{"compound": "In5PSb4", "space_group": "R3m, No. 160", "system": "under +6.75% shear between [0001] and [1-100]", "method": "PET-OMat-S (machine-learned potential)", "energy relative to the unstrained cell [meV/atom]": 7.650, "shear stress [GPa]": 1.090}